First-principles data

SnSi3 in P3m1, +1.6% uniaxial strain along [11-20] | DFT-LDA | mean transverse normal strain -0.371 %